Computed values

At the DFT-LDA level, In3GaP3As (Amm2, no. 38) (+2% biaxial strain in the (001) plane) shows an atomic volume of 25 Å³/atom. According to mBJ, the potassium rhodium selenide KRhSe2 (R-3m, no. 166) has a mh* (harmonic average over directions) of 1.475 m0. At the PET-OMAD-S (machine-learned potential) level, SnGe4C (I-4m2, no. 119) (+1.5% biaxial strain in the (001) plane) shows a strain energy of 3.160 meV atom⁻¹ and an average in-plane stress (tensile positive) of 1.660 GPa. According to r2SCAN meta-GGA, La2Ni2AsP (P-6m2) has a bulk resistivity at room temperature of 36 μΩ-cm.